Within r²SCAN+rVV10, the reaction Hf(NMe3)* + 4 Cl* → Hf vacancy + HfCl4(NMe3)(g) at a top Hf atom (originally bonded to 4 O and 3 Cl) on Cl-terminated (-111) surface of monoclinic HfO$_2$ with 9.2 Cl atoms per nm² (1.31 nm² surface cell) (remark: not checked against measurements; includes the strain of a crowded layer; may include a rearrangement of the surface) is found to have an energy required for desorption of the etch product of 1.83 eV.

The reaction Al(dmae)2* + F* → Al vacancy + AlF(dmae)2(g) (dmae = 2-dimethylaminoethoxide) at a top Al atom (originally bonded to 3 O and 3 F) on fluorinated (0001)-oriented alpha-phase Al$_2$O$_3$, fluorine areal density 15.3×10¹⁴ cm⁻² (1.37 nm² surface cell) was studied in rev-vdW-DF2//r²SCAN+rVV10 (remark: not checked against measurements; a state may be metastable), where its energy required for desorption of the etch product equals 2.53 eV.

The reaction Al(HCOO)3* → Al vacancy + Al(HCOO)3(g) at a top Al atom (originally bonded to 5 F) on amorphous-state AlF$_3$ (1.39 nm² surface cell) was studied in ωB97M-V//r²SCAN+rVV10 (remark: not checked against measurements; one site of one small amorphous model), where its energy required for desorption of the etch product equals 4.36 eV.

The reaction Zr(NMe2)2* + 2 F* → ZrF2(NMe2)2(g) at the added Zr atom (originally bonded to 6 F) on β-ZrF4(100) with one added ZrF4 unit (1.54 nm² cell) was studied in ωB97M-V//r²SCAN+rVV10 (remark: not checked against measurements; a state may be metastable), where its energy required for desorption of the etch product equals 2.57 eV.

Within rev-vdW-DF2//r²SCAN+rVV10, the reaction Zr(NMe2)2* + 2 F* → Zr vacancy + ZrF2(NMe2)2(g) at a top Zr atom (originally bonded to 6 F) on (100) face of β-ZrF$_4$ (1.54 nm² surface cell) (remark: not checked against measurements; a state may be metastable) is found to have an energy required for desorption of the etch product of 3.04 eV.